Computed values

Calculations on trirutile-type magnesium tantalate (001) (18.4 Å slab) with MACE-MPA-0 (machine-learned potential) yield a surface energy of 1.77 J/m².

With r²SCAN, we obtain for Si substituting for B in Li3BN2 in P42/mnm (1 in 4) a substitution energy of 3.02 eV.